DFT results

According to LDA, ZrTiSi2 (Pmm2) has a transverse speed of sound in a polycrystal of 2.957 km/s and an elastic Debye temperature of 396.9 K.